Calculated properties

rutile germanium oxide [P42/mnm, #136], biaxial ε∥ = +1.6%, (001) plane by GW (G₀W₀@PBE) -> calculated band gap 4.0 eV; vs experiment: unstrained GeO2 (rutile, P42/mnm): optical gap 5.35 eV (direct-allowed transition)